First-principles data

## K2HgSn (Cmcm)
HSE06 under pressure (with r2SCAN's cells and pressures) results
volume deformation potential a_V of the HSE06 gap: 0.85 eV
HSE06 volume deformation potential of the minimum direct band gap: 0.28 eV

## KSbTe2 (C2/c)
r2SCANh results
E_form: -0.63 eV/atom